Computed values

Within rVV10, substitutional Br on the Te site (Br_Te) (site 6 of 7) in VMo₃SeTe₇ [P3m1] (site fraction 1/21) is found to have a net spin moment of the cell of 1.929 μB and a largest spin moment on one atom of 0.660 μB.
A neutral missing Fe atom (v_Fe) in quadruple perovskite Cu₃Fe₄YO₁₂ [Im3̄] (cell size N_atoms = 40) was studied in r²SCAN, where its mean outward shift of the defect site's first shell of neighbours equals 0.158 Å and its largest shift of a host atom equals 0.381 Å.